At the HSE06 level, CsRbO [Pnma, #62] shows a calculated least direct gap of 1.78 eV.
At the HSE06 level, SrSnCl4 [Pmc21, #26] shows a calculated least direct gap of 4.27 eV.
According to PBE, Li7SbS2 [I41md, #109] has a calculated least direct gap of 2.44 eV.
According to r2SCAN+rVV10, NaTl2Cl3 [I4/mmm] has a calculated least direct gap of 3.18 eV.